Ga2Sr2Ba3 in C2/m by r²SCAN => K0 15 GPa
Cu2HgSiS4 in I-42m by r²SCAN => K0 81 GPa
Ga2CaBaSi2 in P6_3/mmc by r²SCAN => K0 57 GPa
Rh5Mg2SiB2 in P4/mbm by r²SCAN => K0 219 GPa
C7H9AgF4O4S2 in P-1 by r²SCAN+rVV10 => K0 17 GPa
Pd2YCa in P4/mmm by r²SCAN => K0 69 GPa
ScCo2IrB in P4/mmm by r²SCAN => K0 174 GPa
siegenite (CoNi2S4) by r²SCAN => K0 88 GPa
Ga4Pt6Y in P-6m2 by r²SCAN => K0 182 GPa
Mg8CuGa2 in C2/m by r²SCAN => K0 49 GPa
Ru6Sc5La in Immm by r²SCAN => K0 140 GPa
AgSr3O4 in P4/mmm by r²SCAN => K0 95 GPa
MnMgCl6 in C2 by r²SCAN+U+rVV10 => K0 19 GPa
LiAuF6 in R-3 by r²SCAN => K0 26 GPa
PdSrBaSi3 in Fmmm by r²SCAN => K0 66 GPa
Rh3Zn3O8 in R-3m by r²SCAN => K0 190 GPa
Sr5Al5Bi in P-6m2 by r²SCAN => K0 37 GPa
ScZrS2 in R3m by r²SCAN => K0 123 GPa
Ga6Ni4Ca in P-6m2 by r²SCAN => K0 118 GPa
Ti3TaGa2N2 in P3m1 by r²SCAN => K0 186 GPa
TiPd5In2 in I4/mmm by r²SCAN => K0 158 GPa
C14 Mg2Tm by r²SCAN => K0 47 GPa
Au5Pd5Mg2 in C2/m by r²SCAN => K0 148 GPa
Ga3Mo4Zr2C3 in C2/c by r²SCAN => K0 181 GPa